First-principles data

At the GGA-PBEsol level, a (010)-oriented Y2Sc3N5 surface [#71] (4.6-Å-thick slab) shows an electron affinity χ of 2.66 eV.

According to HSE06@PBE, a (010)-oriented BaS2 surface [#15] (9.6-Å-thick slab) has an electron affinity χ of 2.29 eV.

At the GGA-PBEsol level, the (110) surface of AgGaTe2 [I-42d] (4.4 Å film) shows an electron affinity χ of 3.77 eV.

According to GGA-PBEsol, the (0001) surface of Sc2O3 [R-3c] (4.7 Å film) has an electron affinity χ of 1.45 eV.

At the GGA-PBEsol level, the (11-20) surface of AlGaO3 [R3c] (9.8 Å film) shows an electron affinity χ of 4.83 eV.

According to PBE+U, a (001)-oriented rutile VO2 surface [#136] (7.0-Å-thick slab) (remark: doubtful) has an electron affinity χ of 4.92 eV.

According to r²SCAN, a (110) film of AlSb (about 9 Å thick, with P for the outermost Sb) has an electron affinity χ of 4.26 eV.

According to vdW-DF-cx, a (11-20)-oriented InAlO3 surface [#161] (10.3-Å-thick slab) has an electron affinity χ of 4.82 eV.

At the PBE+D3(BJ) level, a sheet of As2Se3 [P21/c] (1 layer) shows an electron affinity χ of 3.78 eV.

At the PBE+D3(BJ) level, a (010)-oriented InGaS3 surface [#8] (5.8-Å-thick slab) shows an electron affinity χ of 4.01 eV.

According to revTPSS, the (110) surface of diamond cubic Si [Fd-3m] (7.7 Å film, hydrogen-capped) has an electron affinity χ of 3.63 eV.

According to HSE, the (101) surface of NiS [P42/mmc] (8.5 Å film) has an electron affinity χ of 4.68 eV.

At the HSE06@PBE level, a two-dimensional (2D) nanosheet of W2SSe3 [#10] (1-layer slab) (remark: doubtful) shows an electron affinity χ of 3.04 eV.

At the HSE06@PBE level, a sheet of InGaS2 [P63mc] (1 layer) (remark: doubtful) shows an electron affinity χ of 3.88 eV.

According to GGA-PBEsol, the (11-20) surface of MgZnO2 [P-6m2] (7.0 Å film) has an electron affinity χ of 3.52 eV.

According to GGA-PBEsol, the (100) surface of Ga2AlAsSb2 [Imm2] (4.3 Å film) has an electron affinity χ of 4.17 eV.